Simulation summary

- dissociation of adsorbed HCOOH into adsorbed CHOH and O on Ru(10-11): harmonic transition-state theory on r²SCAN+rVV10//rev-vdW-DF2 (remark: the same calculation in rev-vdW-DF2 missed its lab check on barriers) log10 of the forward rate constant in s⁻¹ (200 °C) 6.9, log10 of the forward rate constant in s⁻¹ (300 °C) 8.1, log10 of the forward rate constant in s⁻¹ (400 °C) 8.9, log10 of the backward rate constant in s⁻¹ (300 °C, per site at unit coverages) 1.1, log10 of the reaction probability per collision from the gas (300 °C) 0.0